DFT results

AlF6LiRb2 (R-3m) / DFT-PBE / E_form: -3.2 eV per atom
HoIr2Si (I41/amd) / DFT-PBE / E_form: -1.0 eV per atom